DFT results

B3PW91 gives Sn3PbTe4 (space group Pm-3m) a theoretical VBM–CBM gap of 0.00 eV.